- Sn replacing Cu at the (112)[1-10] STGB in θ-CuAl2, solute at the Cu site with the most free volume, 1 atom per 0.83 nm²: r2SCAN (remark: not checked against measurements) segregation energy from a substitutional site in bulk CuAl2 (negative if bound) -0.38 eV